PET-MAD-S 1.6 (machine-learned potential) run on Au1 Cu1 La2 (Amm2, #38) finished: Voigt–Reuss–Hill shear modulus = 13.01 GPa, aggregate Young's modulus Y (VRH) = 36.28 GPa, Poisson's ratio νH in the Hill approximation = 0.395, aggregate compressional wave velocity VP = 2.960 km s⁻¹, speed of sound (shear waves, polycrystal) = 1.234 km s⁻¹, θD^el = 140.0 K
PET-OMAD-S+D3(BJ) (machine-learned potential) run on Al4 S2 Se1 Te1 (R3m, #160), under an applied pressure of 4 GPa finished: mean atomic volume = 21 Å3/atom